Computed values

LDA run on K3RbBeP2 [R3m] finished: energy of mixing from Rb4BeP2 and K4BeP2 in the R-3m structure = 5.737 meV/atom